{"compound": "La2Lu2N3F3", "space_group": "Pm", "system": "+2% biaxial strain in the (001) plane", "method": "GGA-PBEsol", "remark": "doubtful", "hole eff. mass (directional harmonic avg.) [m_0]": 1.211}
{"compound": "tetragonal HZO (HfZrO4)", "space_group": "I41/a, #88", "method": "GGA-PBE", "remark": "doubtful", "hole eff. mass (directional harmonic avg.) [m_0]": 1.583}
{"compound": "tetragonal AlBiO3", "space_group": "I4/mcm, #140", "system": "fixed InAlO3 cell", "method": "SCAN", "hole eff. mass (directional harmonic avg.) [m_0]": 1.044}
{"compound": "orthorhombic In2O4Pb", "space_group": "Ama2, #40", "method": "GGA-PBEsol", "remark": "doubtful", "hole eff. mass (directional harmonic avg.) [m_0]": 1.929}